Computed values

rev-vdW-DF2 run on reaction TaCp(CO)4* → Ta(CO)4* + (Cp)* on Al-terminated Al3Ta(110) finished: breaking Ta-C bond distance at the TS = 2.61 angstrom, magnitude of the imaginary vibrational wavenumber at the saddle point, slab kept rigid = 39 1/cm, Bader charge on the adsorbate in the transition state (net) = -2.52 e, ZPE(TS) − ZPE(reactant state) = -0.09 eV